Computed values

rhombohedral MgHgS2 (space group R3m, rhombohedral) by MACE-MPA-0 (machine-learned potential) -> formation energy -0.77 eV/atom
cubic AuBe (space group Pm-3m, cubic) by PBEsol+SOC -> formation energy -0.19 eV/atom
tetragonal HfGeO4 (space group P-4m2, tetragonal) by revPBE (remark: doubtful: it includes the strain energy of another functional's geometry) -> formation energy -2.14 eV/atom
rhombohedral Hf2Zr3C5 (space group R-3m, rhombohedral) by r²SCAN+rVV10 (remark: doubtful: it includes the strain energy of another functional's geometry) -> formation energy -1.12 eV/atom
hexagonal WMoCo6 (space group P-6m2, hexagonal) by AM05 (remark: doubtful: it includes the strain energy of another functional's geometry) -> formation energy -0.07 eV/atom
tetragonal Ba3HfO5 (space group I4/mcm, tetragonal) by DFT (PBEsol) (remark: doubtful: it includes the strain energy of another functional's geometry) -> formation energy -2.93 eV/atom
Mn2PI (space group R-3m) by DFT (PBE) -> formation energy -0.23 eV/atom
trigonal Ga3AlP3As (space group P3m1, trigonal) by rSCAN (remark: doubtful: it includes the strain energy of another functional's geometry) -> formation energy -0.55 eV/atom
W5GeSi9 (space group Fmm2) by DFT (PBE) -> formation energy -0.28 eV/atom
Pb2ZrTiO6 (space group Pmm2), started as Pm by SevenNet-l3i5+D3(BJ) (machine-learned potential) -> formation energy -2.42 eV/atom
Zn5HgS6 (space group P3m1) by DFT-LDA -> formation energy -0.81 eV/atom
hexagonal WMoS2Te2 (space group P-6m2, hexagonal) by DFT-LDA -> formation energy -0.52 eV/atom
wurtzite SiGe (space group P63mc, hexagonal) by DFT (PBEsol) -> formation energy 0.04 eV/atom
orthorhombic Ga2SbAs (space group Pmn21, orthorhombic) by r²SCAN+rVV10 -> formation energy -0.29 eV/atom
tetragonal Al2Cu (space group P4/mmm, tetragonal) by DFT (PBEsol) -> formation energy -0.03 eV/atom [experiment: Al2Cu (I4/mcm): formation enthalpy = -9.75 kcal/mol (298 K)]
trigonal PbHg2STe2 (space group P3m1, trigonal) by MACE-MPA-0 (machine-learned potential) -> formation energy -0.15 eV/atom
rhombohedral CuSnO3 (space group R32, rhombohedral) by r²SCAN+rVV10 (remark: doubtful: it includes the strain energy of another functional's geometry) -> formation energy -1.39 eV/atom
tetragonal BiGaO2Te (space group I4mm, tetragonal) by SevenNet-l3i5 (machine-learned potential) -> formation energy -0.87 eV/atom
WMoO4 (space group Pnc2) by DFT (PBEsol) -> formation energy -2.02 eV/atom
trigonal HgZnS2 (space group P3m1, trigonal) by DFT-LDA -> formation energy -0.57 eV/atom
hexagonal MgCo6Ga6 (space group P6/mmm, hexagonal) by SCAN (remark: doubtful: it includes the strain energy of another functional's geometry) -> formation energy -0.21 eV/atom
trigonal Lu2Ge2O5 (space group P-3m1, trigonal) by rVV10 -> formation energy -2.30 eV/atom
orthorhombic Mo2S3Te (space group Imm2, orthorhombic) by SevenNet-0+D3(BJ) (machine-learned potential) -> formation energy -0.84 eV/atom
Au3Ag2Sn (space group C2/m) by PET-OMat-S (machine-learned potential) -> formation energy -0.08 eV/atom